First-principles data

the aqueous oxidation of the Si-Si bond of SiF3-SiH2F (a cluster model of silicon) by HO2⁻, 3 further explicit waters, etchant at 1 mol/L, multistep oxidation / LC-ωPBE-D3(BJ)/SMD//B3LYP-D4 (remark: this method missed its lab check) / complexation free energy at 25 °C (reactant complex minus separated reactants) 15.5 kJ mol⁻¹ / ΔG‡(TS1) relative to separated reactants (Si–O formation + 2 H transfers, 25 °C) 15.7 kJ mol⁻¹ / Gibbs free energy at 25 °C of adduct intermediate Int1 referenced to the infinitely separated reactants -81.3 kJ mol⁻¹ / Gibbs energy of the second transition state relative to the separated reactants (Si-O forms, Si-O breaks and H transfer, 25 °C) -36.8 kJ/mol / G(INT2) − G(separated reactants), bond intact, 25 °C -65.6 kJ mol⁻¹ / relative Gibbs free energy G$_{rel}$ of TS3 versus separated reactants, Si-O formation, Si-Si and O-O bond breaking and H transfer, 25 °C -12.9 kJ mol⁻¹
breaking of the Si-O bond in a cluster model of SiO$_{2}$, Si(OSiH$_{3}$)F$_{2}$-OSiH$_{3}$, on reaction with HF$_{2}$⁻ in the aqueous phase, explicit solvation by 2 further H2O, 1 mol dm⁻³ etchant, by an associative mechanism / DLPNO-CCSD(T)/CBS//B3LYP-D4 plus ωB97M-V/SMD solvation (remark: this method missed its lab check) / complexation free energy at 25 °C (reactant complex minus separated reactants) 23.8 kJ mol⁻¹ / ΔG of TS1 for Si-F bond formation at 25 °C with respect to the separate reactants 26.4 kJ mol⁻¹ / Gibbs free energy at 25 °C of adduct intermediate Int1 referenced to the infinitely separated reactants 6.0 kJ mol⁻¹ / free energy of the second transition state (Si–F bond formation and hydrogen transfer) with respect to the isolated reactants at 25 °C 41.4 kJ mol⁻¹ / ΔG of the second intermediate vs. separated reactants (adduct, 25 °C) 33.5 kJ mol⁻¹ / G(INT3, adduct) − G(separated reactants) at 25 °C 3.3 kJ mol⁻¹
aqueous H$_{3}$PO$_{4}$ plus H$_{3}$O⁺ etching step breaking the Si-O bond of Si(CH$_{3}$)$_{3}$-OSi(OH)$_{3}$ (silylated oxide or low-k film cluster model), adduct-free direct pathway, 1 M etchant as a preformed complex, 3 added explicit waters / ωB97M-V/C-PCM//B3LYP-D4 (remark: this method missed its lab check) / complexation free energy at 25 °C (reactant complex minus separated reactants) 36.0 kJ mol⁻¹ / Gibbs free energy of the transition state (Si–O formation, Si–O cleavage and 2 H transfers) relative to the separated reactants at 25 °C 109.0 kJ mol⁻¹ / free energy of the product complex with respect to the isolated reactants at 25 °C 29.7 kJ mol⁻¹
aqueous reaction of HF$_{2}$⁻ and NH$_{4}$⁺ with Si(NHSiH$_{3}$)(OH)$_{2}$-NHSiH$_{3}$ (a model cluster for Si3N4) that breaks the Si–N bond, associative reaction path, 1 M etchant as a preformed complex, 3 added explicit waters / r²SCAN-D4/SMD//B3LYP-D4 (remark: this method missed its lab check) / complexation free energy at 25 °C (reactant complex minus separated reactants) 9.4 kJ mol⁻¹ / ΔG of TS1 for Si-F bond formation at 25 °C with respect to the separate reactants 41.0 kJ mol⁻¹ / Gibbs free energy at 25 °C of adduct intermediate Int1 referenced to the infinitely separated reactants 26.9 kJ mol⁻¹ / relative Gibbs energy of TS2 (hydrogen transfer, 25 °C, separated reactants as zero) 29.3 kJ mol⁻¹ / ΔG of the second intermediate vs. separated reactants (adduct, 25 °C) -5.6 kJ mol⁻¹ / ΔG(separated reactants → Si-N cleavage TS3) at 25 °C 1.8 kJ mol⁻¹